Calculated properties

| Crystal | Symmetry | Case | Theory | Remark | Result |
|---|---|---|---|---|---|
| tBuOH adsorbed on bare Cu(111) | - | coverage 1.14 per nm², intact | r2SCAN+rVV10 | - | slab deformation energy 0.04 eV; deformation energy of the adsorbate 0.03 eV; interaction energy of the deformed adsorbate and surface -0.81 eV; nonlocal correlation contribution to the adsorption energy (dispersion) -0.38 eV |
| gas-phase ion-pair formation e⁻ + Ru(C4H6)(CO)2 → Ru(CO)2⁻ + 1,3-C4H6⁺ + e⁻ | - | ligand: butadiene | ωB97M-V//ωB97X-D3(BJ) | not checked against measurements | thermochemical threshold at 0 K 10.27 eV |
| c-silicon | - | defect pair of Ga at a substitutional site and an interstitial Fe atom, charge 0, spin 3/2, about C3v symmetry, nucleus: Si with 4 Si at 2.34 to 2.39 Å and 1 Fe at 2.45 Å, 2.45 Å from the atom with the most spin, mean of 3 alike | DD-PBE0 on HSE06 geometries | - | spin density integrated over the atom's Voronoi cell 0.044 electrons |
| interstitial S at the asymmetric 52.2° grain boundary (3 -4 0)/(2 -11 10) (Σ75) in bcc Mo | - | site ranked 2 of 93 from the most stable by a learned potential, 0.67 solute atoms per nm² | r2SCAN + Landauer transport | this method missed its lab check on pure metals' clean boundaries | change in specific resistance relative to the clean grain boundary 0.025 fΩ m²; specific resistance 0.970 fΩ m²; mean electron reflectance with the (3 4̄ 0) grain as the incident side 53.7 %; mean electron reflectance with the (2 1̄1 10) grain as the incident side 53.0 %; Landauer–Büttiker conductance per unit area 0.5497 ×10¹⁵ S/m² |
| clean (0001) face of Al₂O₃ in the alpha phase | - | C atom (bonded to 2 O, and to O of the surface) of intact adsorbed CO2, coverage 0.73 per nm² | PBEsol ΔSCF on r2SCAN+rVV10 geometries | less sure, as electrons probably drifted into a level that the hole pulls down | C 1s XPS binding energy referred to the vacuum level of the surface before adsorption and calibrated to a single measured peak 295.56 eV |
| 4H-silicon carbide | P6₃mc | Si monovacancy, 4H polytype, charge -1, spin 3/2, on the hexagonal site of Si, about C3v symmetry, nucleus: Si with 4 C at 1.84 to 1.90 Å, 1.84 Å from the atom with the most spin, mean of 3 alike | DD-PBE0 on HSE06 geometries | the isotropic part lacks core polarization | isotropic hyperfine constant a(²⁹Si) 7.33 MHz; axial component b of the ²⁹Si hyperfine tensor (A∥ = a + 2b) -0.15 MHz |
| hcp Ru | P63/mmc | Ta on Ru's site next to a vacancy of Ru, in the lowest form on its migration path | DFT (PBEsol) | a rival form or path lies close; this method missed its lab check | lowest principal elastic dipole moment (positive sign: defect expands the lattice) -3.0 eV; intermediate principal elastic dipole component (sign convention: positive = expansive) -1.4 eV; largest principal value of the elastic dipole tensor (positive for lattice expansion) 2.6 eV |
| FNO adsorbed on silanol-terminated α-cristobalite SiO₂(101), 4.9 single (non-geminal) silanols per nm² | - | coverage 0.61 per nm², intact | r2SCAN+rVV10 | - | shortest hydrogen bond donated by surface O-H groups, H···F distance 1.73 Å; largest change in F–N bond distance upon adsorption 0.178 Å; largest change in N–O bond distance upon adsorption -0.024 Å |
| Ge dangling bond (backed by three Ge) with added OH near the interface of Al2O3 on Ge(001) | - | 0.5 Å into the Ge from interface 2, the lower (001) face of Ge against Al2O3 | hybrid DFT (HSE06) | one site in one model; shallow levels aren't counted; a lower structure may be missing | defect charge stable across the Ge bandgap 0.00 e |
| tetragonal GeSi₃ | P4̄m2 | F replacing Ge, an ordered alloy | DFT (r2SCAN) | this charge state isn't settled; may be far off, from a poor partition | Q_Bader(F), q = -1 -0.93 e |
| oxygen vacancy in amorphous gallium–zinc oxide (Ga:Zn atomic ratio 1:1) | - | 162-atom sample no. 2 | HSE06 + transition-state theory with r2SCAN prefactors | a learned potential made the glass; not checked against measurements; corrected for the glass's own relaxation | log10 D (cm²/s) at 100 °C, q = +2 -25.7; log10 D (cm²/s) at 200 °C, q = +2 -20.7; log10 D (cm²/s) at 300 °C, q = +2 -17.5; log10 D (cm²/s) at 400 °C, q = +2 -15.2 |
| reaction cyclo[CH2CHCHCHCHCH]* → C6H6* + H* on Al-terminated γ-TiAl(110) | - | - | harmonic transition-state theory on r2SCAN+rVV10//rev-vdW-DF2 | the same calculation in rev-vdW-DF2 missed its lab check on barriers; the slab's lower magnetic state isn't used | log10 of the forward rate coefficient in s⁻¹ at 200 °C 6.8; log10 of the forward rate coefficient in s⁻¹ at 300 °C 8.0; log10 of the forward rate coefficient in s⁻¹ at 400 °C 8.8; base-10 logarithm of the per-site reverse rate constant in s⁻¹ at 300 °C and unit coverages -1.7 |
| isolated slab with 7 metal-atom layers built from bulk non-polar Pbcn HfO₂ in the (101) orientation | - | indexed on a 4.9 × 5.7 × 5.2 Å cell, bare | r2SCAN+rVV10 | not checked against measurements | mean cation–anion bond length in cation layer 1 (numbered from the higher-vacuum-level side) 2.069 Å; mean cation–anion bond length in cation layer 2 (numbered from the higher-vacuum-level side) 2.091 Å; mean cation–anion bond length in cation layer 3 (numbered from the higher-vacuum-level side) 2.073 Å; mean cation–anion bond length in cation layer 4 (numbered from the higher-vacuum-level side) 2.079 Å; mean cation–anion bond length in cation layer 5 (numbered from the higher-vacuum-level side) 2.075 Å; mean cation–anion bond length in cation layer 6 (numbered from the higher-vacuum-level side) 2.089 Å |
| a (100) superlattice of anatase TiO2 and ZrO2 | - | 2 and 1 cation planes in turn, stress-free, space group C2/m, the ideal anatase cell's axes, single domain at 0 K and fixed strain | DFT (PBEsol) | the same calculation in r2SCAN+rVV10 missed its lab check | out-of-plane dielectric constant between fields of ±1 MV/cm 55.8; change in cross-plane polarization from 0 to 1 MV/cm 4.86 μC/cm2; out-of-plane ESD at 1 MV/cm 2.39 J/cm³ |
| gaseous VO(OiPr) | - | name: isopropoxooxovanadium | PBE0-D3(BJ)//ωB97X-D3(BJ) | the singlet is spin-contaminated, so the true gap is probably about twice this | singlet–triplet electronic energy gap (ES − ET) 0.33 eV |
| amorphous multicomponent oxide with In, Ga and Zn cations in a mole ratio of 2:1:2 | - | Zn atom (bonded to 4 O; 3.64 Å from the defect) at interstitial H (charge -1; as H on metal; nearest metals Zn at 1.6 Å, In at 2.0 Å, Zn at 2.8 Å, Zn at 3.5 Å and Zn at 3.6 Å) | LAK on r2SCAN geometries | such values missed their lab check; a learned potential made the glass; usually not the lowest form at this charge | ⁶⁷Zn NQCC (C_Q) 33.3 MHz |
| surface reaction CH₂C(CH)O_ads → CH₂C(C)O_ads + H_ads on single-crystal Rh(111) | - | - | RPBE//rev-vdW-DF2 | not checked against measurements | surface reaction energy ΔE, each adsorbate in its own cell -0.04 eV |
| the gas-phase reaction Nb(N(CH3)2)5 → Nb(N(CH3)2)4 + N(CH3)2 | - | - | optB88-vdW//PBE0-D3(BJ) | not checked against measurements | reaction enthalpy at 298 K 238.6 kJ mol⁻¹ |
| P on Se's site in free-standing monolayer MoSSe (Janus 2H) | - | - | hybrid DFT (HSE06) | such sites, shapes and spins missed their lab check | nearest-neighbour P–Mo distance in charge state -1 2.43 Å; Bader partial charge on the P atom, cell charge -1 -0.51 e |
| Ru-site Cl at the commensurate RuAl(110)/3C-SiC(111) heterointerface, Si-terminated on the SiC side | - | substituting on the most open Ru site, one solute atom per 1.64 nm², matched at 13:20 surface cells, rotated by 16.1°, SiC strained by 0.8% and -1.3% | DFT (r2SCAN) | not checked against measurements; an idealized interface, with no sites tried inside the SiC; the host has moments that may be an artifact | E_seg relative to a substitutional site in bulk RuAl (negative if bound) -1.11 eV |
| gaseous ZnEt(iBu) | - | name: ethyl(isobutyl)zinc | binary-encounter-Bethe (BEB) theory on Hartree-Fock orbitals with an ωB97M-V threshold | not checked against measurements | total electron-impact ionization cross section at 70 eV 19.2 Å²; total electron-impact ionization cross section at 100 eV 18.8 Å²; total electron-impact ionization cross section at 200 eV 15.1 Å²; total electron-impact ionization cross section at 500 eV 9.17 Å²; total electron-impact ionization cross section at 1000 eV 5.67 Å² |
| cubic In₃AlAs₄ | P4̄3m | P replacing In, an ordered alloy | r2SCAN+rVV10 | - | number of unpaired electrons (q = +2) 0.0; number of unpaired electrons (q = +1) 1; number of unpaired electrons (q = 0) 0.0; on-site magnetic moment of P in the +1 charge state, integrated over the PAW sphere 0.10 μ_B |
| amorphous InGaZnO4 of low density (5.24 g/cm³) | - | Ga atom (bonded to 4 O; 2.43 Å from the defect) at an O vacancy holding two H (charge +2; as one H on metal and a hydroxyl; the missing O was bonded to 2 Ga and 1 Zn; nearest metals Ga at 1.7 Å, Ga at 1.9 Å, In at 4.0 Å, Ga at 4.0 Å and Zn at 4.2 Å) | DFT (r2SCAN) | not checked against measurements; a learned potential made the glass; without the cell's charged background, about 0.2 eV higher per unit of positive charge; with the core hole its sign may differ | ΔEB(Ga 1s, initial state) with respect to the pristine-film Ga average 0.09 eV; initial-state Ga 1s core-level binding energy shift relative to the same atom in the defect-free structure 0.11 eV |
| the aqueous reaction H2O + Si(OH)(GeH3)2(SiH3) → Si(OH)2(GeH3)2 + SiH4 | - | undissociated molecules at 1 mol/L in pure water, no explicit solvent | PBE0-D3(BJ)/SMD//B3LYP-D4 | checked against only a few measurements | Gibbs free energy of reaction at 25 °C -79.2 kJ mol⁻¹ |